First-principles data

Within r2SCAN shifted to the HSE06 gap, Rb2MgHf2O6 (space group R-3) is found to have a refractive index at long wavelengths of 1.80, an electronic permittivity of 3.22, a refractive index at 589 nm of 1.82, a birefringence at long wavelengths of 0.079, a birefringence at 589 nm of 0.084 and a Abbe number of 47.

Within r2SCAN shifted to the HSE06 gap, Eu2(CN2)Br2 (space group C2/m) is found to have a refractive index at long wavelengths of 1.92, an electronic permittivity of 3.70, a refractive index at 589 nm of 1.99, a birefringence at long wavelengths of 0.208, a birefringence at 589 nm of 0.223 and a Abbe number of 14.

Within r2SCAN shifted to the HSE06 gap with spin–orbit coupling, Y2InNpO8 (space group Cmmm) is found to have a refractive index at long wavelengths of 2.09, an electronic permittivity of 4.36, a refractive index at 589 nm of 2.18, a birefringence at long wavelengths of 0.149, a birefringence at 589 nm of 0.166 and an onset of direct absorption at 1 per μm of 2.68 eV.

Within r2SCAN shifted to the HSE06 gap, Cs4CaNp3O12 (space group Im-3m) is found to have a refractive index at long wavelengths of 2.10, an electronic permittivity of 4.41, a refractive index at 589 nm of 2.18, a Abbe number of 18, an onset of direct absorption at 1 per μm of 3.71 eV and a calculated onset above band gap of 0.44 eV.